Computed values

- CaAgIn5 (P4/mmm): PBEsol formation enthalpy -0.2 eV/atom
- Sn2VS5Se (#156), at the lattice parameters of ZrSn2S5Se: BEEF-vdW (remark: doubtful: it relaxed to a cell whose proportions differ from the given one's by over 8%) net magnetic moment μ 0.1 μ_B/atom